Simulation summary

1. Zr3Ti3GeSi2 [P-62m]: LDA electronic DOS in a window of about ±0.4 eV centered on the Fermi energy 0.797 states/eV per atom